| Compound | Symmetry | Case | Functional | Remark | Specific surface energy [J/m2] |
|---|---|---|---|---|---|
| aluminium niobate (AlNbO<sub>4</sub>) | P2/c, No. 13 | (001)-oriented surface, 12.2 Å film | DFT-LDA | doubtful: it includes the strain energy of another functional's geometry | 1.75 |